DFT results

## cubic ordered Hf0.75Zr0.25O2 (P-43m, #215)
LDA results
ΔE_f: -3.86 eV per atom

## Ag2Ni3 (R-3m)
r2SCAN results
remark: doubtful: it includes the strain energy of another functional's geometry
ΔE_f: 0.23 eV per atom